Calculated properties

Within r²SCAN+D4, Cd6SSeTe4 [P3m1] is found to have a calculated largest gap near EF of 0.700 eV and a calculated E_LUMO − E_HOMO of 0.700 eV.
When IrSn2 (Fm-3m) is measured, a = 6.338 Å (fluorite type). Within r2SCAN, IrSn2 [Fm-3m] is found to have a lattice parameter a of 6.366 Å.